crystal, space group, method, enthalpy of formation [eV per atom], measured
orthorhombic Na4LiAu3O4, Fmm2, r2SCAN, -1.12, -
orthorhombic Rb3Cu2Cl7, Ccce, HSE06, -1.42, -
tetragonal SrTi2Sb2O, P4/mmm, r2SCAN, -1.52, -
WCl3, Pm-3m, r2SCAN+U+rVV10, -0.77, -
tetragonal La2V2O3S2, I4/mmm, r2SCAN, -2.70, -
tetragonal Ce2PdN2H2, I4/mmm, r2SCAN, -1.07, -
tetragonal Hg2CdZnTe4, I-42m, r2SCAN+rVV10, -0.34, -
trigonal Ti3Os2Ir, P-3m1, r2SCAN, -0.83, -
tetragonal BaLu2PdO5, P4/mbm, r2SCAN, -2.92, -
monoclinic Fe2O(PO4), C2/c, r2SCAN+U, -2.08, -
K4NiO4, P-1, r2SCAN, -1.30, -
cubic ZrRh2Be, Fm-3m, r2SCAN, -0.75, -
LuAcS3, Cmcm, r2SCAN+rVV10, -2.49, -
tetragonal Ba2TaO3N, I4mm, r2SCAN, -2.67, -
rhombohedral trifluorosulfonium tetrafluoroborate, R3m, r2SCAN+D4, -2.36, (SF3)(BF4) (phase not stated): formation enthalpy -2025 kJ/mol (298 K)
cubic MnIr2S4, Fd-3m, r2SCAN, -0.68, -